Within mBEEF, MoFe2ScN (P4/mmm, No. 123) (remark: not the ground state) is found to have a density of electronic states g(E) within roughly 0.2 eV on either side of the Fermi level of 0.485 states/eV per atom, a spin polarization ratio near the Fermi energy of -72.74 % and a maximum spin magnetic moment on a single atom of 2.312 μB.
TiNbNi (Ima2, No. 46) was studied in PBEsol, where its density of electronic states g(E) within roughly 0.2 eV on either side of the Fermi level equals 1.060 states/eV per atom, its modulus of rigidity (Hill average) equals 48.13 GPa, its aggregate Young's modulus Y (VRH) equals 132.6 GPa, its Drude plasma energy ħω_p averaged over directions equals 3.183 eV, its direction-averaged ρλ equals 12.22 10⁻¹⁶ Ω m² and its isotropic Poisson ratio (VRH) equals 0.378.